- CdTl₂GeTe₄ (I4̄2m, tetragonal), +2% [001] uniaxial strain: PET-MAD-S 1.6 (machine-learned potential) (remark: without LO-TO splitting) highest-frequency Γ mode without LO–TO splitting 217 cm-1
- W₂NbTaSe₈ (P6̄m2, hexagonal), -1.5% [112̄0] uniaxial strain: PBE+D3(BJ) mean atomic volume 20.4 Å3/atom
- B1 quicklime, pressurized to 3 GPa: PBE+D3(BJ) calculated E_g 3.60 eV [experimental value: CaO (rocksalt, Fm-3m) at ambient pressure: band gap = 6.9 eV]
- Zn₂SSe (P3m1, trigonal): DFT-LDA lattice parameter a 3.843 Å, c 12.60 Å, density 4.981 g/cm^3, nearest-neighbor distance averaged over all atoms 2.336 Å